orthorhombic LuFeO3 in Pnma by vdW-DF-cx (remark: in its own antiferromagnetic order) -> net spin moment 0.00 μB per atom; vs experiment: saturation moment per atom 0.0108 μB (orthoferrite, in a saturating field, weak ferromagnetic moment of canted antiferromagnet)
alpha-Cr₂Zr by SCAN (remark: in its own antiferromagnetic order) -> net spin moment 0.00 μB per atom
rutile CoF₂ by revPBE+D3 (remark: D3 may have made this false; in its own antiferromagnetic order) -> net spin moment 0.00 μB per atom
tetragonal Ge₃Nb₅ by revTPSS -> net spin moment 0.00 μB per atom
L12 IrMn₃ by BLYP -> net spin moment 0.40 μB per atom
C40 NbSi₂ by DFT-LDA -> net spin moment 0.00 μB per atom
tetragonal C₂Gd by DFT-LDA (remark: in its own antiferromagnetic order) -> net spin moment 0.00 μB per atom
O₁₈Se₅Sr₂V₃ in Pnma by PBE0 (remark: in its own antiferromagnetic order) -> net spin moment 0.00 μB per atom
perovskite F₃MnRb by revPBE (remark: in its own antiferromagnetic order) -> net spin moment 0.00 μB per atom
monoclinic O₂W by SCAN -> net spin moment 0.00 μB per atom
Cu₆La₄MnS₁₀ in P1̄ by revPBE+D3 (remark: D3 may have made this false; in its own antiferromagnetic order) -> net spin moment 0.00 μB per atom
Heusler MnRh₂Sn in Fm3̄m by r2SCAN0 -> net spin moment 1.28 μB per atom; vs experiment: saturation moment per atom 0.775 μB (L21, spontaneous magnetisation at 4.2 or 5 K)
perovskite KCoF3 in Pm-3m by BLYP (remark: in its own antiferromagnetic order) -> net spin moment 0.00 μB per atom
δ-MoN in P63mc by vdW-DF3-opt2 -> net spin moment 0.00 μB per atom
inverse spinel CuFe2O4 in Imma by B3LYP -> net spin moment 0.14 μB per atom; vs experiment: CuFe2O4 (phase not stated): saturation moment per atom 0.186 μB (0 K, annealed at 360 °C)
Co3O4 in Fd-3m by vdW-DF-cx (remark: in its own antiferromagnetic order) -> net spin moment 0.00 μB per atom
CeRh₃ in Pm3̄m by HSE06 hybrid DFT -> net spin moment 0.00 μB per atom
β-AuTi₃ in Pm3̄n by AM05 -> net spin moment 0.00 μB per atom
Na7Co2O6 in C2/c by r2SCAN+U -> net spin moment 0.07 μB per atom
BaYb2CuO5 in Pnma by DFT (PBE) -> net spin moment 0.11 μB per atom
BaMn2P2 in I4/mmm by r2SCAN+D4 (remark: in its own antiferromagnetic order) -> net spin moment 0.00 μB per atom
GdH₂NO₅ in P2₁ by DFT (PBEsol) (remark: in its own antiferromagnetic order) -> net spin moment 0.00 μB per atom
half-Heusler IrMnSn by HSE06 hybrid DFT (remark: in its own antiferromagnetic order) -> net spin moment 0.00 μB per atom
Ba₂GdInTe₅ in Cmc2₁ by r2SCAN+D4 (remark: in its own antiferromagnetic order) -> net spin moment 0.00 μB per atom